DFT results

La₅Sn₂Ge [No. 55], (010) face, 12.7-Å-thick slab | mBEEF | electron work function 2.7 eV
VPt₈, film, in (110) orientation,, thickness ≈ 12 Å, Pd substituted for the outermost Pt | PBEsol | electron work function 4.9 eV